Relaxed structures from a DFT study of N on Si's site near the interface of SiO2 on Si(001)

They can include metastable forms and reference structures, such as a clean host or a free molecule. Learned potentials proposed many of the starting structures, and made any amorphous part.

A periodic cell (H12NO172Si331, charge -1), relaxed in HSE06:
516
Lattice="12.1738 12.1738 0 -12.1738 12.1738 0 -0.3008 0.1299 29.8115" pbc="T T T"
O 0.935 8.377 0.004
O 0.938 20.492 0.048
Si 9.343 11.237 0.14
O 5.901 6.094 0.161
Si -2.756 11.231 0.163
O -8.343 13.5 0.226
O 6.02 18.239 0.159
O 3.832 13.556 0.269
Si 2.44 21.106 0.427
Si 2.437 8.867 0.513
O -1.711 10.068 0.54
Si -9.898 13.053 0.547
O -1.744 22.294 0.537
Si 2.29 13.065 0.596
Si 4.431 5.505 0.672
Si -4.671 6.62 0.726
Si -5.006 10.549 0.666
Si 7.094 10.549 0.665
Si -6.863 14.038 0.701
Si 5.317 14.084 0.735
Si 4.521 17.723 0.662
Si -4.776 18.794 0.713
Si -0.479 19.847 0.674
Si -0.2 3.935 0.785
Si -0.369 7.649 0.75
Si -0.254 16.074 0.773
Si -2.552 3.325 0.942
Si -2.604 15.457 0.928
O 9.804 12.516 0.991
O -2.258 12.473 1.053
Si 2.337 10.948 1.744
Si -9.861 10.954 1.707
Si 3.529 19.507 1.835
Si 1.139 2.388 1.944
Si -6.042 12.221 1.945
Si 3.216 7.047 1.986
Si -4.936 8.587 1.976
Si 7.061 8.569 1.976
Si -1.222 9.422 1.994
Si 6.118 12.245 1.966
Si 1.141 14.604 1.983
Si -3.772 17.143 2.049
Si -0.078 18.04 2.015
Si -1.309 21.593 1.97
Si -3.628 5.031 2.098
Si 0.302 5.851 2.069
Si -7.339 15.848 2.06
Si 4.878 15.918 2.095
Si -2.494 13.568 2.248
Si 9.663 13.58 2.227
N 1.952 5.981 2.78
Si -7.996 11.54 3.155
Si 4.182 11.548 3.188
Si 0.498 22.573 3.193
Si 2.935 3.095 3.3
Si 5.132 7.932 3.279
Si -6.837 8.011 3.253
Si 8.951 9.093 3.343
Si 0.547 10.401 3.256
Si 2.956 15.323 3.333
Si 1.771 18.814 3.273
Si -0.576 1.764 3.441
Si -1.71 5.606 3.406
Si -3.103 9.082 3.375
Si -5.542 16.448 3.413
Si 6.719 16.495 3.423
Si -1.944 17.749 3.402
Si -4.358 12.855 3.452
Si 7.81 12.88 3.455
Si -0.581 13.985 3.482
Si 2.29 5.082 4.322
Si 1.197 8.494 4.536
Si 5.978 6.177 4.64
Si -7.415 9.801 4.643
Si -8.621 13.376 4.564
Si 3.552 13.399 4.582
Si 1.129 20.718 4.559
Si -1.279 3.674 4.682
Si -6.155 6.193 4.655
Si 4.703 9.782 4.672
Si -3.716 10.961 4.691
Si 8.423 10.974 4.686
Si -0.045 12.131 4.736
Si -1.305 15.88 4.703
Si 2.378 17.097 4.734
Si -0.05 24.28 4.735
Si -2.435 7.352 4.799
Si -4.969 14.656 4.793
Si 7.213 14.677 4.8
Si -2.547 19.538 4.766
Si 0.575 4.428 5.895
Si 4.063 5.61 5.875
Si -0.58 8.073 6.024
Si 2.854 9.231 6.009
Si -5.576 10.383 6.019
Si 6.57 10.371 6.012
Si 10.253 11.565 6.049
Si -10.393 12.801 6.013
Si 1.776 12.809 6.034
Si -6.854 14.025 6.013
Si 5.337 14.027 6.026
Si 0.52 16.501 6.049
Si 4.217 17.719 6.043
Si -0.665 20.159 6.019
Si 2.931 21.342 5.981
Si -3.096 3.094 6.072
Si -4.331 6.755 6.052
Si -1.905 11.579 6.065
Si -3.115 15.263 6.083
Si -4.394 18.922 6.059
Si 1.166 2.548 7.27
Si -0.065 6.185 7.335
Si 3.538 7.397 7.331
Si -7.483 15.921 7.272
Si -3.734 4.92 7.409
Si -4.955 8.573 7.407
Si 7.193 8.573 7.408
Si -1.301 9.785 7.444
Si -9.821 10.985 7.379
Si 2.362 11.021 7.423
Si -6.194 12.217 7.376
Si 5.982 12.21 7.378
Si -2.51 13.424 7.4
Si 9.673 13.424 7.387
Si 1.138 14.654 7.37
Si 4.779 15.867 7.386
Si -3.763 17.095 7.405
Si -0.084 18.327 7.388
Si 3.57 19.54 7.381
Si -1.301 21.943 7.418
Si -0.655 1.917 8.678
Si 2.946 3.109 8.7
Si -1.88 5.549 8.715
Si 1.749 6.744 8.718
Si 5.361 7.948 8.739
Si -8.005 11.59 8.741
Si -4.361 12.835 8.729
Si 7.825 12.83 8.721
Si -0.685 14.052 8.743
Si 2.954 15.275 8.739
Si -5.639 16.484 8.688
Si -1.917 17.71 8.74
Si 1.746 18.919 8.741
Si 0.526 22.589 8.75
Si -6.777 7.951 8.76
Si -3.138 9.177 8.783
Si 0.524 10.431 8.771
Si 4.174 11.62 8.768
Si 6.607 16.462 8.75
Si -3.14 21.33 8.764
Si -0.071 0.103 10.071
Si -1.273 3.719 10.076
Si 2.365 4.922 10.084
Si 5.968 6.113 10.105
Si -2.533 7.321 10.114
Si 1.12 8.565 10.073
Si -7.39 9.781 10.105
Si 4.776 9.782 10.096
Si -3.755 11.024 10.102
Si 8.432 11.015 10.085
Si -0.083 12.255 10.124
Si -8.622 13.449 10.062
Si 3.564 13.456 10.105
Si 7.233 14.648 10.104
Si -4.982 14.673 10.066
Si -1.288 15.886 10.098
Si 2.364 17.093 10.105
Si 5.988 18.279 10.124
Si -2.545 19.492 10.124
Si 1.118 20.742 10.082
Si -3.106 3.121 11.442
Si 0.567 4.293 11.449
Si -0.697 7.943 11.439
Si 2.942 9.154 11.425
Si 6.603 10.411 11.44
Si 10.264 11.659 11.421
Si -6.797 14.043 11.424
Si 5.395 14.048 11.447
Si -3.143 15.301 11.432
Si -0.702 20.116 11.441
Si 2.945 21.327 11.427
Si 4.158 5.511 11.498
Si -4.353 6.689 11.491
Si -5.575 10.418 11.457
Si -1.928 11.651 11.451
Si -10.433 12.86 11.455
Si 1.741 12.86 11.48
Si 0.559 16.467 11.463
Si 4.167 17.684 11.508
Si -4.374 18.862 11.484
Si -1.346 9.783 12.748
Si -9.848 10.981 12.741
Si -1.341 21.967 12.736
Si -0.039 6.116 12.787
Si 3.525 7.362 12.832
Si -4.988 8.561 12.766
Si 7.181 8.563 12.761
Si 2.327 10.977 12.751
Si -6.191 12.248 12.812
Si 5.993 12.239 12.811
Si -2.519 13.498 12.799
Si 9.676 13.489 12.8
Si -7.379 15.831 12.831
Si 4.804 15.834 12.847
Si -0.041 18.293 12.794
Si 3.527 19.536 12.837
Si 1.18 2.501 12.872
Si -3.728 4.874 12.903
Si 1.178 14.678 12.887
Si -3.742 17.052 12.899
Si -6.802 7.99 14.143
Si 5.369 7.993 14.14
Si -3.187 9.212 14.095
Si 8.987 9.218 14.083
Si 0.496 10.336 14.07
Si -8.045 11.571 14.109
Si 4.137 11.569 14.111
Si -4.359 12.941 14.148
Si 7.825 12.938 14.144
Si 0.499 22.508 14.066
Si -0.681 1.912 14.191
Si -1.817 5.518 14.168
Si 1.731 6.707 14.226
Si -0.696 14.093 14.19
Si -1.828 17.698 14.164
Si 1.732 18.882 14.232
Si -9.131 15.2 14.272
Si 3.046 15.202 14.281
Si -5.608 16.411 14.264
Si 6.578 16.412 14.272
Si -2.457 7.414 15.407
Si -3.808 11.079 15.413
Si 8.367 11.078 15.412
Si -0.109 12.165 15.395
Si -2.461 19.596 15.402
Si -0.102 24.333 15.395
Si -6.2 6.179 15.474
Si 1.05 8.554 15.537
Si -7.405 9.797 15.517
Si 4.769 9.797 15.521
Si -6.203 18.354 15.469
Si 1.052 20.73 15.54
Si -1.251 3.717 15.622
Si 2.495 4.907 15.586
Si -8.593 13.284 15.611
Si 3.588 13.284 15.614
Si -1.259 15.9 15.618
Si 2.497 17.083 15.592
Si -5.039 14.58 15.739
Si 7.142 14.575 15.742
Si -4.231 6.606 16.628
Si -4.235 18.788 16.626
Si -5.737 10.932 16.747
Si 6.437 10.936 16.749
Si -1.895 11.438 16.7
Si 10.28 11.438 16.697
Si -9.336 9.357 16.802
Si 2.832 9.361 16.795
Si -10.403 12.275 16.787
Si 1.769 12.282 16.782
Si -3.288 3.57 16.873
Si 0.685 4.316 16.919
Si -0.924 8.463 16.86
Si -3.295 15.75 16.869
Si 0.677 16.498 16.914
Si -0.926 20.639 16.859
Si 4.302 5.586 16.993
Si -6.648 13.216 16.983
Si 5.527 13.22 16.997
Si 4.306 17.757 17
O -3.877 5.082 17.104
O -3.879 17.264 17.102
O -1.438 9.958 17.228
O -1.437 22.134 17.23
O -9.846 10.824 17.3
O 2.318 10.827 17.293
O 0.385 5.758 17.608
O 0.386 17.941 17.605
H -7.384 16.534 17.692
H 4.792 16.527 17.693
O -4.326 7.639 17.887
H -2.139 12.315 17.875
H 10.037 12.321 17.868
O -4.327 19.82 17.887
O 3.082 8.432 18.137
O -5.302 10.16 18.144
O 6.876 10.169 18.146
O 3.092 20.6 18.143
O 1.072 3.335 18.168
O -10.918 12.929 18.186
O 1.261 12.936 18.184
O 1.051 15.514 18.163
O -2.957 3.127 18.417
O -0.832 7.838 18.367
O -2.963 15.301 18.41
O -0.838 20.014 18.367
Si 4.15 7.309 18.636
Si 4.157 19.475 18.65
Si -0.475 6.346 18.835
Si -5.141 8.686 18.795
Si 7.028 8.693 18.793
Si -0.478 18.523 18.834
O 5.543 8.079 18.946
Si 1.586 2.076 19.035
O -1.817 5.481 19.007
O -6.624 8.071 18.965
Si 1.581 14.261 19.028
O -1.816 17.652 18.999
Si -7.569 13.476 19.203
Si 4.593 13.496 19.219
O -8.978 14.323 19.245
O 3.191 14.353 19.233
Si -2.513 4.153 19.597
Si -2.515 16.326 19.589
O -7.849 11.983 19.817
O 4.292 12.013 19.844
O 3.73 6.726 20.118
O 3.733 18.888 20.131
O 0.409 6.339 20.166
O -4.328 8.836 20.179
O 7.825 8.844 20.187
O -6.535 14.251 20.181
O 5.608 14.27 20.217
O 0.402 18.514 20.167
O 0.773 1.969 20.431
O 0.778 14.151 20.429
O -1.417 3.402 20.477
O -3.771 4.626 20.463
O -1.423 15.573 20.471
O -3.774 16.804 20.452
H -10.03 10.96 20.616
H 2.118 11.002 20.667
O -6.091 17.913 20.802
O 6.087 17.904 20.818
H 2.411 7.966 21.057
O -3.463 11.144 21.139
Si -8.705 11.367 21.076
Si 3.455 11.386 21.11
O -1.583 13.035 21.128
O -4.164 13.637 21.128
O 7.983 13.623 21.105
H 2.412 20.114 21.082
Si -0.643 2.193 21.177
O 8.716 11.139 21.17
O 10.578 13.047 21.153
Si -0.644 14.363 21.166
Si 4.705 6.355 21.38
Si 4.707 18.516 21.397
Si -4.906 4.909 21.549
Si -4.048 9.689 21.523
Si 8.115 9.685 21.536
Si -5.628 14.182 21.516
Si 6.535 14.181 21.538
Si -4.913 17.087 21.532
Si 0.541 6.97 21.642
O 1.712 8.073 21.707
O -7.955 10.1 21.744
O 4.216 10.099 21.722
Si -3.05 12.601 21.672
Si 9.105 12.611 21.679
Si 0.539 19.117 21.654
O 1.711 20.219 21.731
O -0.85 7.672 22.034
O -5.48 15.681 22.097
O 6.709 15.677 22.122
O -0.847 19.815 22.067
O -7.142 7.68 22.23
O 5.035 7.687 22.219
O -8.833 12.525 22.202
O 4.006 5.219 22.285
O -5.445 9.776 22.313
O 6.723 9.781 22.336
O 3.357 12.509 22.273
O 4.019 17.373 22.306
O -2.972 9.026 22.505
O -2.983 21.168 22.498
O 0.796 5.725 22.638
Si -6.927 9.233 22.625
Si 5.232 9.239 22.622
O -6.32 13.238 22.645
O 0.804 17.852 22.625
O -0.391 2.657 22.705
O 5.861 13.24 22.681
O -0.408 14.816 22.699
O -4.404 5.801 22.803
O -4.41 17.969 22.791
O -2.21 4.551 23.215
Si -1.777 8.233 23.213
Si -7.846 13.299 23.212
O -8.277 14.847 23.173
O 3.906 14.832 23.248
O -2.221 16.712 23.23
Si -1.794 20.385 23.226
O -3.089 12.67 23.288
O 9.031 12.72 23.293
Si 4.346 13.284 23.282
Si 3.877 4.226 23.557
Si 3.895 16.395 23.592
Si -1.155 3.508 23.849
Si -3.21 5.634 23.881
Si -1.166 15.661 23.851
Si -3.23 17.793 23.882
O -2.426 7.025 24.079
O -2.447 19.183 24.095
Si 1.092 5.328 24.165
O -0.877 9.131 24.221
O -7.132 9.398 24.23
O 4.989 9.403 24.222
Si 1.089 17.475 24.16
O -0.918 21.297 24.239
O 2.457 4.501 24.251
O 2.475 16.688 24.285
O -0.81 12.401 24.486
O 11.298 12.382 24.471
Si -2.271 13.071 24.614
Si 9.864 13.104 24.613
O -0.078 4.344 24.712
O -7.942 12.604 24.677
O -0.071 16.481 24.707
O -7.136 16.693 24.65
O 5.068 16.697 24.669
O -2.031 2.512 24.765
O 4.269 12.582 24.75
O -2.04 14.661 24.765
O 1.19 6.668 25.042
O 1.746 11.933 25.036
O -10.483 11.956 24.965
O 1.139 18.828 25.021
O 4.785 7.041 25.174
O 4.823 19.216 25.192
O -3.739 5.119 25.308
O -3.784 17.28 25.299
Si -6.716 8.491 25.511
Si 5.422 8.489 25.494
O 7.047 8.485 25.647
Si -11.956 12.116 25.615
Si 0.262 12.121 25.649
O -5.098 8.464 25.709
Si -0.978 9.346 25.833
Si -9.095 12.248 25.757
Si 3.123 12.222 25.848
Si 4.925 5.59 25.86
O -3.043 12.561 25.915
O 9.085 12.627 25.922
Si 4.974 17.768 25.88
Si -1.005 21.511 25.851
O -2.568 9.395 26.081
O -2.592 21.551 26.134
O -0.233 10.713 26.312
O -0.252 22.885 26.301
Si 1.131 7.347 26.506
Si 1.132 19.519 26.477
O 2.267 20.669 26.507
O 0.313 1.266 26.579
O -0.306 8.095 26.627
O 2.258 8.501 26.601
O 0.358 13.448 26.612
O -0.299 20.273 26.639
O 3.655 5.188 26.749
Si -4.049 9.232 26.684
Si 8.062 9.261 26.652
O -8.873 10.981 26.727
O -9.269 13.54 26.721
Si -4.388 5.061 26.781
O -5.864 5.712 26.764
O 7.467 10.761 26.808
O 2.946 13.529 26.794
Si -4.438 17.238 26.77
O 3.711 17.361 26.777
O -5.919 17.873 26.753
O 4.815 8.948 26.926
O -7.362 8.972 26.918
O -4.655 10.72 26.884
O 3.314 10.968 26.855
Si -3.825 12.067 27.22
Si 8.301 12.089 27.207
O -4.702 15.715 27.213
O 7.489 15.712 27.21
Si -8.865 9.463 27.273
Si 3.331 9.43 27.372
Si -10.618 14.056 27.463
Si 1.592 14.067 27.511
O 1.734 3.501 27.612
O 1.376 6.155 27.59
O 1.419 18.344 27.573
O 1.784 15.69 27.655
Si 2.467 4.953 27.81
O -3.417 5.853 27.811
O -4.831 13.196 27.755
O 7.329 13.215 27.812
Si 2.512 17.15 27.828
O -3.49 18.067 27.79
O -3.859 8.45 28.081
O -4.036 20.661 28.065
O -2.792 11.714 28.409
O 9.325 11.671 28.38
Si -4.86 14.665 28.421
Si 7.325 14.698 28.452
Si -3.487 19.334 28.835
Si -3.371 7.109 28.871
O -9.199 9.376 28.853
O -10.88 13.329 28.883
O 1.298 13.361 28.936
O 3.067 9.256 28.969
H -0.128 4.247 29.172
H -6.087 10.457 29.232
H 6.008 10.511 29.226
O -6.261 14.712 29.241
H -0.163 16.458 29.175
O 3.159 5.097 29.261
O 5.925 14.761 29.279
O 3.201 17.339 29.282
O -3.601 14.974 29.375
O 8.583 15.047 29.393
O -1.959 19.595 29.375
O -1.859 7.28 29.498
